Simulation summary

formula	symmetry	method	theoretical smallest direct gap [eV]
ScKCs2Br6	Fm-3m	r²SCAN	3.70